First-principles data

Compound; Symmetry; System; Method; Workfunction [eV]; experiment
Hf4ReMnIr2(01-15) slab; R-3m; no spin; DFT-r2SCAN; 4.03; -
FeCo2Pd6(2-1-11) slab; P-31m; -; DFT-r2SCAN; 4.88; -
Mn3Al3Ge(001) slab; P4/nmm; -; DFT-r2SCAN; 4.72; -
Ir2CuB; Cmcm; (010) surface; DFT-r2SCAN; 4.52; -
NdRuSi2(100) slab; P21/m; -; DFT-r2SCAN; 2.95; -
ScPd2Sb(110) slab; Fm-3m; -; DFT-r2SCAN; 4.09; -
Sc2ON(101) slab; I41/amd; -; DFT-r2SCAN; 2.38; -
SmCo2RuB2(201) slab; Cmmm; -; DFT-r2SCAN; 3.72; -
CrB-type ScSi(111) slab; -; -; DFT-r2SCAN; 4.09; -
CsSc4SnO2Te2(10-12) slab; P-3m1; -; DFT-r2SCAN; 3.04; -
Zr2WRe3(01-12) slab; R-3m; -; DFT-r2SCAN; 4.11; -
GeTe2(10-10) slab; P63mc; -; r2SCAN+rVV10; 4.98; -
V3Si5As(201) slab; C2; -; r2SCAN+rVV10; 4.47; -
Lu2CuAl(111) slab; P4/mmm; -; DFT-r2SCAN; 3.25; -
LaZn2AlSi; Imm2; (110) surface; r2SCAN+rVV10; 3.80; -
RhPt2(0001) slab; P-3m1; -; r2SCAN+rVV10; 5.40; -
RhCuAl2(110) slab; Fm-3m; -; r2SCAN+rVV10; 4.86; -
PdSe(100) slab; P42/m; -; DFT-r2SCAN; 5.31; -
TaNi2Ru(221) slab; P4/mmm; no spin; DFT-PBEsol; 4.71; -
Ra6AgS5(01-13) slab; P-3m1; -; r2SCAN+rVV10; 2.05; -
YThSi2(210) slab; P21/m; -; DFT-r2SCAN; 3.39; -
half-Heusler TiNiSb(110) slab; -; -; DFT-r2SCAN; 4.33; -
Pt2Zr5N4(01-14) slab; P-3m1; -; DFT-r2SCAN; 3.09; -
HfNTe(0001) slab; R-3m; -; DFT-r2SCAN; 5.26; -
Mg3Pd13Si2; P4/mmm; (113) surface; DFT-PBEsol; 4.71; -
CrB-type TaB(150) slab; -; -; DFT-PBEsol; 4.66; TaB (Cmcm): work function = 2.89 eV
Hf5TaC6(131) slab; C2/m; -; DFT-r2SCAN; 3.71; -
LuIr2B2; I4/mmm; (001) surface, another cut; DFT-PBEsol; 1.89; -
Fe3Cd2B; P4132; (110) surface; DFT-r2SCAN; 4.33; -
TiTe4(210) slab; P4/mcc; -; r2SCAN+rVV10; 4.54; -
Sr3NiCu3; C2/m; (100) surface, no spin; DFT-r2SCAN; 2.53; -
CoAl3(10-11) slab; P63/mmc; no spin; DFT-r2SCAN; 4.24; -